First-principles data

1. InGaZnO4 in a low-density amorphous state at 5.53 g/cm³, In atom (bonded to 5 O; 2.63 Å from the defect) at interstitial H (charge +1; as a hydroxyl; nearest metals Zn at 2.5 Å, In at 2.6 Å, In at 2.6 Å, In at 2.7 Å and Ga at 2.9 Å): r2SCAN meta-GGA (remark: not checked against measurements; a learned potential made the glass; without the cell's charged background, about 0.2 eV higher per unit of positive charge; with the core hole its sign may differ) In 1s binding energy shift without final-state effects, relative to the In average in the defect-free film 0.17 eV, initial-state chemical shift of the In 1s XPS binding energy from the same atom's defect-free value 0.13 eV